Calculated properties

rock-salt InN (Fm-3m) by r2SCAN meta-GGA -> ω_max(Γ) of the simulation cell 500.2 cm-1
MgCdNb2S7 (C2) by HSE06 hybrid DFT -> ω_max(Γ) of the simulation cell 449.2 cm-1